DFT results

rev-vdW-DF2//r2SCAN+rVV10 run on Pt(111) with its terrace covered by 3.7 O per nm², etch step *PtO + *O → PtO2(g) (the Pt is an adatom, and takes O from the terrace), surface unit cell of 1.07 nm² (remark: not checked against measurements; a structure isn't fully relaxed; its electronic state is in doubt) finished: product desorption energy from the most stable adsorption geometry found = 2.41 eV
r2SCAN with half a core hole run on InGaZnO₄ in the amorphous phase, O atom (neighbours In at 2.10 Å (which has 5 O), In at 2.12 Å (5 O), In at 2.13 Å (5 O); 2.85 Å from the defect) at an O vacancy (charge +2; the missing O was bonded to 1 In, 1 Ga and 1 Zn; nearest metals Zn at 2.3 Å, In at 2.6 Å, Ga at 2.7 Å, Zn at 3.2 Å and In at 3.4 Å), broadened by 1 eV, energy scale aligned to the experimental peak of ZnO (remark: such values missed their lab check; a learned potential made the glass) finished: oxygen K-edge XAS onset (0.25 Mb cross-section threshold) = 531.15 eV, O K-edge XAS centroid (528–548 eV) = 538.38 eV, X-ray absorption peak energy E_p (O K edge, 1st of 3 peaks) = 532.9 eV, position of the 2nd of 3 oxygen K-edge absorption peaks = 539.6 eV, E_peak (O K-edge absorption, peak 3 of 3) = 542.8 eV
B2GP-PLYP-D3(BJ)//ωB97X-D3(BJ) run on gaseous SbH2(OMe), name: dihydrido(methoxo)antimony (remark: not checked against measurements) finished: vertical ionisation energy (VIE) = 9.81 eV, adiabatic ionisation potential (AIP) = 8.94 eV, adiabatic electron affinity = -0.02 eV, VDE (anion) = 0.43 eV
DFT (LDA) run on P42/nmc tetragonal HfO₂, Ca on 6.25% of cation sites, compensating O vacancies on 3.12% of O sites, polar-phase (001) in-plane lattice, ε_∥ = +2%, this phase in its lowest-energy epitaxial orientation, single quasirandom Hf₃₀Ca₂O₆₂ supercell (remark: not checked against measurements; the tetragonal cell is distorted, and is tetragonal only on average) finished: smallest pseudocubic lattice constant = 4.973 angstrom, intermediate pseudocubic lattice constant = 5.080 angstrom, longest pseudocubic axis = 5.294 angstrom
r2SCAN+rVV10//rev-vdW-DF2 run on the reaction CH3OH* + F* → CH3O* + HF* on Ir(111) (remark: not checked against measurements) finished: Δ_rE for separately adsorbed species = 0.33 eV
transition-state theory on optB88-vdW//r2SCAN+rVV10 run on bare (111) face of copper, reaction HfI4 → HfI3* + I* at a full inhibitor layer of 3-hexyne (bound by hexyne → C6H9* + ½ H2; 2.7 per nm²), less one molecule per cell,, lateral cell area 1.48 nm², under 10 Pa of gas (remark: not checked against measurements; the inhibitors move aside, over an unknown barrier; with estimated vibrations) finished: lg(r_net / s⁻¹) per site, competing pathways excluded, T = 150 °C = 3.5, lg(r_net / s⁻¹) per site, competing pathways excluded, T = 250 °C = 3.1, lg(r_net / s⁻¹) per site, competing pathways excluded, T = 350 °C = 2.8
harmonic transition-state theory on r2SCAN+rVV10//rev-vdW-DF2 run on the reaction SiCl3CH3* → SiCl2CH3* + Cl* on Ni-terminated δ-Ni2Si(100) (axes b < a < c) (remark: the same calculation in rev-vdW-DF2 missed its lab check on barriers) finished: log10 of the rate constant of the forward reaction in s⁻¹ at 200 °C = 6.1, log10 of the rate constant of the forward reaction in s⁻¹ at 300 °C = 7.1, log10 of the rate constant of the forward reaction in s⁻¹ at 400 °C = 7.9, log10(k_rev/s⁻¹) at 300 °C, per site at unit coverages = -2.8, log10 of the reaction probability per gas-surface collision at 300 °C = 0.0
a collision-limit estimate on CCSD(T)//PBE0-D3(BJ) run on gas-phase reaction Rh(MeCp)(CO)2 → Rh(CO)2 + MeCp (remark: not checked against measurements) finished: log10 of the upper-bound first-order rate constant (s⁻¹) in the high-pressure limit at 200 °C = -22.3, log10 of the upper-bound first-order rate constant (s⁻¹) in the high-pressure limit at 300 °C = -14.8, log10 of the upper-bound first-order rate constant (s⁻¹) in the high-pressure limit at 400 °C = -9.5
HSE06 on r2SCAN geometries run on amorphous Ga2O3, Ga atom (bonded to 5 O; 2.84 Å from the defect) at interstitial H (charge -1; as H on metal; nearest metals Ga at 1.6 Å, Ga at 2.0 Å, Ga at 2.7 Å, Ga at 2.8 Å and Ga at 3.2 Å) (remark: such values missed their lab check; a learned potential made the glass; usually not the lowest form at this charge) finished: C_Q(⁷¹Ga) = 17.7 MHz
optB88-vdW//rev-vdW-DF2 run on reaction Al(acac)(CH3)2* → Al(CH3)2* + acac* on Rh(111), acac: acetylacetonate (remark: this method puts whole depositions too far uphill; a bond is so stretched that an adsorbate may be little more than its pieces) finished: Δ_rE for separately adsorbed species = 0.86 eV
harmonic transition-state theory on r2SCAN+rVV10//rev-vdW-DF2 run on reaction Ta(N(CH3)2)2(NH)* → Ta(N(CH3)2)(NH)* + N(CH3)2* on N-terminated ε-TaN(10-11) (remark: the same calculation in rev-vdW-DF2 missed its lab check on barriers) finished: log10 of the rate constant of the forward reaction in s⁻¹ at 200 °C = 0.0, log10 of the rate constant of the forward reaction in s⁻¹ at 300 °C = 2.3, log10 of the rate constant of the forward reaction in s⁻¹ at 400 °C = 4.0, log10(k_rev/s⁻¹) at 300 °C, per site at unit coverages = 5.9
RPBE//rev-vdW-DF2 run on the reaction SiH3I* → SiH3* + I* on Si-terminated TiSi(210) (axes b < c < a) (remark: not checked against measurements) finished: Δ_rE for separately adsorbed species = -0.06 eV
transition-state theory on HSE06-D3(BJ)//r2SCAN+rVV10 run on OH-terminated amorphous HfO₂ (6.7 OH nm⁻²), trimethylamine adsorbed, lateral cell area 1.19 nm², under 10 Pa of gas (remark: not checked against measurements; one patch of a glass that a learned potential made) finished: log10 of the equilibrium fractional coverage of the molecular (non-dissociated) precursor state at 250 °C, ignoring its reactions = -2.3
RPBE ΔSCF on r2SCAN+rVV10 geometries run on bare CoSi2(111), ending in a Si-Co-Si trilayer, I atom (bonded to Si, and to Co of the surface) of intact adsorbed SiH2I2, coverage 0.91 per nm² (remark: not checked against measurements; at best metastable, as a reacted form is lower) finished: I 3d5/2 core-electron binding energy shift (ΔCEBE) relative to I bound to Si in an isolated SiH₂I₂ molecule once the adsorbate-free substrate's work function is added = -1.08 eV
DFT-r2SCAN run on amorphous In-Ga-Zn oxide (In:Ga:Zn = 2:1:1), O atom (bonded to 2 In, 1 Ga and 1 Zn at 1.89 to 2.37 Å), defect-free, quenched sample 5 (remark: such values missed their lab check; a learned potential made the glass) finished: nuclear quadrupole coupling constant C_Q of ¹⁷O = 3.19 MHz, EFG tensor asymmetry = 0.19
rev-vdW-DF2 run on an adatom of W on free-standing monolayer 2H-MoSe2 finished: equilibrium charge state at midgap = 0.00 e